With PET-OMat-S (machine-learned potential), we obtain for Rb2PbHfSe4 (P2/m) (on the lattice of K2PbHfSe4) a bulk modulus of 42 GPa.
With DFT-HSE06, we obtain for monoclinic magnesium tin selenide MgSn5Se6 (No. 12) a computed smallest direct gap of 0.561 eV.
Calculations on Ni4VSi3 (Cmm2) with DFT-HSE06 yield an energy of formation of -0.33 eV/atom.
With DFT-HSE06, we obtain for monoclinic TiAsO4F (No. 12) (on the lattice of HfAsO4F) a computed band gap of 4.48 eV.
With DFT-PBEsol, we obtain for Bi2YInO6 (Pc) (-1.2% biaxial strain in the (001) plane) (remark: doubtful) a hole mass (harmonic mean over directions) of 2.197 m_e.
With DFT-r2SCAN, we obtain for Fe3Ir3Co8 (Cmmm) (-3% uniaxial strain along [010]) (remark: doubtful) an energy relative to the unstrained cell of 4.629 meV/atom and a uniaxial stress, positive in tension of -3.692 GPa.
With DFT-PBEsol, we obtain for tetragonal Hf3FeIr2 intermetallic (No. 123) (remark: doubtful) a density of states within about 0.2 eV of the Fermi level of 0.702 states/eV per atom.
Calculations on rhombohedral barium bismuth zirconium oxide BaBi2ZrO6 (No. 146) with DFT-r2SCAN yield an energy of formation of -2.35 eV/atom.